Computed values

Within r²SCAN, tetragonal Nb1 O5 V1 in P4/n is found to have an average volume per atom of 13.2 Å3/atom.
Within r²SCAN, orthorhombic B1 Si1 V1 in Cmcm is found to have an average volume per atom of 9.9 Å3/atom.